crystal, space group, method, maximum site-projected spin moment [μB]
La2HfCo16, R3m, DFT-PBE, 1.510
MnMgCl2Br2, C2/m, DFT (LDA), 4.404